Task: estimate the RPBE on r2SCAN geometries result for vacancy-mediated Ge diffusion in IrAl (No. 221) (occupying the Ir lattice site, associated with a missing Ir atom) (remark: not checked against measurements; an upper bound; activation energies built on it missed their lab check).
Answer: Em (3D) 4.09 eV and E_saddle,max (solute hops) − E_min (solute–vacancy pair) 1.04 eV

Q: What does RPBE on r2SCAN geometries give for interstitial Ga diffusion in Ta5N6 (No. 193) (remark: not checked against measurements; may be a little too low, as the path may rely on the cell's periodic images)?
A: The barrier to migration parallel to the (001) plane is 3.41 eV, the upper bound on the 3D migration barrier is 5.62 eV and the highest saddle-point energy along the Ga diffusion path relative to bulk Ga is 6.86 eV.

Q: What does optB86b-vdW on r2SCAN geometries give for vacancy-mediated Cd diffusion in TiSi (No. 62) (substituting for Si, with an Si vacancy partner, cell setting b < c < a) (remark: not checked against measurements; an upper bound; activation energies built on it missed their lab check)?
A: The energy barrier for migration parallel to [100] is 2.97 eV, the upper bound on the 3D migration barrier is 3.29 eV and the E_saddle,max (solute hops) − E_min (solute–vacancy pair) is 2.48 eV.

Q: What does PBEsol on r2SCAN geometries give for vacancy-mediated K diffusion in Ta2AlC (No. 194) (occupying the Al lattice site, associated with a missing Al atom) (remark: not checked against measurements; activation energies built on it missed their lab check)?
A: The barrier to migration parallel to the (001) plane is 1.02 eV and the E_saddle,max (solute hops) − E_min (solute–vacancy pair) is 1.02 eV.

Q: What does optB86b-vdW on r2SCAN geometries give for vacancy-mediated Os diffusion in ScAl (No. 221) (starting from Os_Sc + V_Sc, lowest-energy pair with Os moved to the Al site) (remark: not checked against measurements; activation energies built on it missed their lab check)?
A: The Em (3D) is 1.81 eV and the E_saddle,max (solute hops) − E_min (solute–vacancy pair) is 1.81 eV.

Task: estimate the optB86b-vdW on r2SCAN geometries result for In migration by the interstitial mechanism in Mo3Si (Pm-3n) (remark: not checked against measurements).
Answer: Em (3D) 2.76 eV and highest saddle-point energy along the In diffusion path relative to bulk In 10.36 eV

Q: What does PBEsol on r2SCAN geometries give for Mn migration by the interstitial mechanism in IrSi (Pnma) (axes b < a < c) (remark: not checked against measurements)?
A: The energy barrier for migration parallel to [010] is 1.85 eV, the barrier to migration parallel to the (100) plane is 1.89 eV, the Em (3D) is 2.05 eV and the highest saddle-point energy along the Mn diffusion path relative to bulk Mn is 3.49 eV.

Q: What does RPBE on r2SCAN geometries give for vacancy-mediated Os diffusion in ZrB2 (No. 191) (occupying the Zr lattice site, associated with a missing Zr atom) (remark: not checked against measurements; activation energies built on it missed their lab check)?
A: The barrier to migration parallel to the (001) plane is 5.07 eV, the upper bound on the 3D migration barrier is 7.26 eV and the E_saddle,max (solute hops) − E_min (solute–vacancy pair) is 4.30 eV.

Task: estimate the r²SCAN result for diffusion of the interstitial H along the coincidence interface of tetragonal MoSi2(110) with N-terminated TiN(111) (4:9 surface unit cells, twist angle 0.1°, in-plane strain in TiN of 0.9% and 0.6%) (remark: this method missed its lab check; an idealized interface).
Answer: barrier height for diffusive migration along [-111] 0.92 eV, Em (in-plane, ⊥ [-111]) 0.92 eV, migration barrier along the easiest direction, referenced to bulk 0.56 eV and migration barrier in the easiest direction minus the bulk's, plus the segregation energy -0.79 eV

Q: What does RPBE on r2SCAN geometries give for interstitial Al diffusion in NbSi2 (No. 180) (remark: not checked against measurements)?
A: The Em (3D) is 0.69 eV and the highest saddle-point energy along the Al diffusion path relative to bulk Al is 4.02 eV.

Task: estimate the r²SCAN result for vacancy-mediated In diffusion in TaN (No. 189) (occupying the Ta lattice site, associated with a missing Ta atom) (remark: not checked against measurements; activation energies built on it missed their lab check).
Answer: barrier to migration parallel to the (001) plane 4.27 eV, upper bound on the 3D migration barrier 6.05 eV and E_saddle,max (solute hops) − E_min (solute–vacancy pair) 0.57 eV

Task: estimate the optB86b-vdW on r2SCAN geometries result for vacancy-mediated Be diffusion in Ni3Si (No. 221) (occupying the Ni lattice site, associated with a missing Ni atom) (remark: not checked against measurements; an upper bound; activation energies built on it missed their lab check).
Answer: Em (3D) 0.96 eV and E_saddle,max (solute hops) − E_min (solute–vacancy pair) 0.82 eV

Task: estimate the PBEsol on r2SCAN geometries result for Ge migration by the interstitial mechanism in RuSi (Pm-3m) (remark: not checked against measurements).
Answer: barrier to migration parallel to the (100) plane 0.78 eV, Em (3D) 0.78 eV, highest saddle-point energy along the Ge diffusion path relative to bulk Ge 8.12 eV, relative energy of the true interstitial configuration, referenced to the most stable configuration with the atom on a host site 0.53 eV and migration barrier for purely interstitial diffusion, without occupying a host lattice site 0.49 eV

Q: What does GGA-PBEsol give for the W vacancy on Si/W-terminated C11b WSi2(110) (ideal cut) (remark: the same calculation in r2SCAN missed its lab check on pure metals' adatoms; this ideal face wouldn't be stable in equilibrium)?
A: The Em∥, migration barrier in the [-110] direction is 2.10 eV.

Task: estimate the r²SCAN result for vacancy-mediated Zn diffusion in TiSi2 (No. 63) (substituting for Si, with an Si vacancy partner, cell setting a < c < b) (remark: not checked against measurements; activation energies built on it missed their lab check).
Answer: energy barrier for migration parallel to [100] 0.90 eV, upper limit of the migration energy within the (010) plane 0.91 eV, upper bound on the 3D migration barrier 2.00 eV and E_saddle,max (solute hops) − E_min (solute–vacancy pair) 0.74 eV

Task: estimate the RPBE on r2SCAN geometries result for vacancy-mediated Co diffusion in Ni2Al3 (No. 164) (occupying the Al lattice site, associated with a missing Al atom) (remark: not checked against measurements; an upper bound; activation energies built on it missed their lab check).
Answer: barrier to migration parallel to the (001) plane 0.97 eV, upper bound on the 3D migration barrier 1.14 eV and E_saddle,max (solute hops) − E_min (solute–vacancy pair) 0.94 eV

Q: What does r²SCAN give for Zn migration by the vacancy mechanism in NbB2 (P6/mmm) (on Nb's site, paired with a vacancy of Nb) (remark: not checked against measurements; the ideal crystal is unstable in this method; an upper bound; activation energies built on it missed their lab check)?
A: The barrier to migration parallel to the (001) plane is 5.25 eV and the E_saddle,max (solute hops) − E_min (solute–vacancy pair) is 0.08 eV.

Q: What does GGA-PBEsol give for transport of a substitutional Ti atom with an accompanying vacancy on the Al sublattice along the Σ3 (112)[1-10] symmetric tilt grain boundary of CsCl-prototype RhAl (remark: not checked against measurements)?
A: The barrier height for diffusive migration along [1-10] is 2.23 eV, the barrier height for diffusive migration along [11-1] is 2.85 eV, the migration barrier along the easiest direction, referenced to bulk is -0.61 eV and the migration barrier in the easiest direction minus the bulk's, plus the segregation energy is -0.63 eV.

Task: estimate the optB86b-vdW on r2SCAN geometries result for Zn migration by the interstitial mechanism in Ti2N (P42/mnm) (remark: not checked against measurements).
Answer: energy barrier for migration parallel to [001] 0.10 eV, Em (3D) 2.65 eV and highest saddle-point energy along the Zn diffusion path relative to bulk Zn 3.79 eV

Task: estimate the optB86b-vdW on r2SCAN geometries result for vacancy-mediated Ti diffusion in Ru2Al3 (No. 139) (occupying the Ru lattice site, associated with a missing Ru atom) (remark: not checked against measurements; a structure wasn't relaxed in its final electronic state; an upper bound; activation energies built on it missed their lab check).
Answer: barrier to migration parallel to the (001) plane 2.99 eV, upper bound on the 3D migration barrier 7.76 eV and E_saddle,max (solute hops) − E_min (solute–vacancy pair) 1.78 eV

Task: estimate the PBEsol on r2SCAN geometries result for vacancy-mediated Sb diffusion in TaC (No. 225) (occupying the C lattice site, associated with a missing C atom) (remark: not checked against measurements; activation energies built on it missed their lab check).
Answer: Em (3D) 3.81 eV and E_saddle,max (solute hops) − E_min (solute–vacancy pair) 3.71 eV

Task: estimate the r²SCAN result for interstitial Cd diffusion in MoN (No. 62) (axes b < c < a) (remark: not checked against measurements; the perfect host can distort, which makes this less sure).
Answer: energy barrier for migration parallel to [010] 2.75 eV, barrier to migration parallel to the (001) plane 3.00 eV, Em (3D) 3.19 eV, highest saddle-point energy along the Cd diffusion path relative to bulk Cd 13.55 eV, relative energy of the true interstitial configuration, referenced to the most stable configuration with the atom on a host site 2.43 eV and migration barrier for purely interstitial diffusion, without occupying a host lattice site 0.80 eV

Q: What does GGA-PBEsol give for Ta migration by the interstitial mechanism in cubic Y2O3 (Ia-3) (path: the lowest for long-range travel, charge +2) (remark: a change of spin could lower the barrier; not checked against measurements)?
A: The migration energy barrier is 2.43 eV and the ΔVm (> 0 if the migration barrier rises under compression) is 0.7 Å³.

Q: What does r²SCAN give for Rh migration by the vacancy mechanism in Al (Fm-3m) (on Al's site, paired with a vacancy of Al) (remark: not checked against measurements)?
A: The Em (3D) is 1.55 eV, the E_saddle,max (solute hops) − E_min (solute–vacancy pair) is 1.55 eV and the binding energy of the solute–vacancy pair (positive values mean binding) is 0.02 eV.

Task: estimate the RPBE result for diffusion of the pair of substitutional Ti and a vacancy on Si sites in bulk fluorite NiSi2 (remark: not checked against measurements).
Answer: activation energy for migration 1.21 eV

Q: What does optB86b-vdW on r2SCAN geometries give for La migration by the vacancy mechanism in Ti2CN (I41/amd) (an ordered alloy, on Ti's site, paired with a vacancy of Ti) (remark: not checked against measurements; activation energies built on it missed their lab check)?
A: The barrier to migration parallel to the (001) plane is 4.34 eV, the upper bound on the 3D migration barrier is 4.42 eV and the E_saddle,max (solute hops) − E_min (solute–vacancy pair) is 2.38 eV.

Q: What does RPBE on r2SCAN geometries give for Li migration by the vacancy mechanism in HfB2 (P6/mmm) (on Hf's site, paired with a vacancy of Hf) (remark: not checked against measurements; activation energies built on it missed their lab check)?
A: The barrier to migration parallel to the (001) plane is 4.72 eV, the upper bound on the 3D migration barrier is 8.42 eV and the E_saddle,max (solute hops) − E_min (solute–vacancy pair) is 1.40 eV.

Task: estimate the GGA-PBEsol result for interstitial Co diffusion in monoclinic ZrO2 (No. 14) (path: the lowest for long-range travel within one plane, charge +3) (remark: a change of spin could lower the barrier; not checked against measurements).
Answer: migration energy barrier 3.07 eV

Q: What does PBEsol on r2SCAN geometries give for vacancy-mediated Y diffusion in PtAl2 (No. 225) (occupying the Al lattice site, associated with a missing Al atom) (remark: not checked against measurements; activation energies built on it missed their lab check)?
A: The Em (3D) is 1.04 eV and the E_saddle,max (solute hops) − E_min (solute–vacancy pair) is 0.05 eV.

Q: What does PBEsol on r2SCAN geometries give for Y migration by the vacancy mechanism in TiN (Fm-3m) (on Ti's site, paired with a vacancy of Ti) (remark: not checked against measurements; activation energies built on it missed their lab check)?
A: The Em (3D) is 3.73 eV and the E_saddle,max (solute hops) − E_min (solute–vacancy pair) is 3.69 eV.

Q: What does PBEsol on r2SCAN geometries give for Mg migration by the interstitial mechanism in VN (P-6m2) (remark: not checked against measurements)?
A: The energy barrier for migration parallel to [001] is 1.58 eV, the Em (3D) is 1.71 eV and the highest saddle-point energy along the Mg diffusion path relative to bulk Mg is 12.02 eV.

Task: estimate the r²SCAN result for interstitial N diffusion in hafnon (HfSiO4) (path: the lowest for long-range travel, charge +3) (remark: not checked against measurements).
Answer: migration energy barrier 2.42 eV, ΔVm (> 0 if the migration barrier rises under compression) 1.9 Å³, biaxial strain sensitivity of the activation energy for migration, (001) plane, tension positive 15 meV/%, minimum strain derivative of the migration barrier over orientations, uniaxial stress along [100] (tensile strain positive) -35 meV/% and highest change in migration barrier per unit tensile strain over all orientations, uniaxial stress along [100] 50 meV/%